When *MoBr4 → *MoBr3 + *Br on Mo(110) predosed with nitrogen to 8.0 atoms nm⁻² (slab cell with a surface area of 1.12 nm²) is calculated with harmonic transition-state theory on r²SCAN+rVV10//rev-vdW-DF2 (remark: the same calculation in rev-vdW-DF2 missed its lab check on clean surfaces' barriers; the saddle has no imaginary mode on a rigid slab; the layer rearranges into a higher form than its reference, and a lower one may exist), the log10 of the reactive uptake coefficient at 300 °C, excluding site blocking by the layer is 0.0.
When the gas-phase EI fragmentation pathway BOF2 + e⁻ → BF2 + O⁺ + 2e⁻ is calculated with ωB97M-V//ωB97X-D3(BJ) (remark: not checked against measurements; unsure, as CCSD(T) disagrees), the thermodynamic energy threshold E_thr at 0 K is 19.57 eV.
We ran r²SCAN molecular dynamics on the recoil ejection of Si from the surface of clean (100) surface of silicon with buckled dimers in a p(2×2) arrangement (kick 25° from the outward normal at a random open azimuth to the Si atom, which has 3 Si-Si bonds to the surface and is outermost, 1.18 nm² cell at 0 K, one trajectory after a recoil of 9.555 eV) and found that its outward z-displacement of Si at time 79.77 fs is 3.53 Å and its outward z-displacement of Si at time 104.48 fs is 4.02 Å.
We ran LDA on rutile-structured TiO2 with Ti-site Ge substitution (1 in 8 f.u.) (commensurately strained (110) film on RuO2, single Cm domain at 0 K, indexed on the ideal rutile cell with a ≤ b, fixed-strain boundary conditions) (remark: the same calculation in r2SCAN+rVV10 missed its lab check; for one orientation of the dopants; the cell is polar, so this may be a frozen ferroelectric's response; r2SCAN+rVV10 missed a lab check of how strain shifts anatase's soft mode; undoped rutile TiO2 comes out much too soft) and found that its induced out-of-plane polarisation at a field of 1 MV/cm, in the softer sense is 12.86 μC/cm2 and its energy-storage density W at 1 MV/cm normal to the film in the softer sense is 5.38 J/cm³.
We ran PBE0-D3(BJ)//ωB97X-D3(BJ) on electron-impact ion-pair formation from gas-phase Si(OH)3 yielding Si(OH)2⁺ and OH⁻ (remark: not checked against measurements) and found that its thermodynamic energy threshold E_thr at 0 K is 10.80 eV.
We ran r²SCAN+rVV10 + SOC on Mo-substitutional Cu in freestanding ML 2H-MoTe2 (remark: such values missed their lab check) and found that its (2+/1+) level relative to the valence band maximum is -0.58 eV, its (2+/1+) level's depth below the conduction band minimum is 1.62 eV, its (+2/+1) transition level referenced to vacuum is -5.53 eV, its (1+/0) level relative to the valence band maximum is 0.03 eV, its donor ionization energy (1+/0) is 1.01 eV and its (+1/0) transition level referenced to vacuum is -4.91 eV.
When antipolar Pbca-Hf0.5Zr0.5O2 with 6.25% of the host cations replaced by gallium and 1.56% of the oxygen sites left vacant to compensate (εxx = εyy = +3% referred to the polar phase's (111) plane, this phase's own lowest-energy orientation, one SQS realization, Hf15Zr15Ga2O63) is calculated with r²SCAN+rVV10, the cell volume divided by the number of cation sites is 34.22 Å3 and the in-plane film stress, averaged over the two in-plane directions (tensile > 0) is 9.6 GPa.
We ran r2SCAN on a ruthenium dopant on a boron site in BN [F-43m, cubic] (charge state +1) and found that its ruthenium–nitrogen distance for the 4 closest nitrogen neighbors is 1.84 Å and its stretching force constant between ruthenium and each of its 4 nearest nitrogen atoms is 25.0 eV/Å².